Simulation summary

BaZnAs2O5 [P-1] / r²SCAN / density 4.78 g/cm³ / cohesive energy 4.47 eV/atom
monoclinic GaLaO3 [P21/m] / r²SCAN / density 6.09 g/cm³ / cohesive energy 5.72 eV/atom; vs measured: GaLaO3 (perovskite, Pnma): density = 7.208 g/cm³ (from unit-cell volume)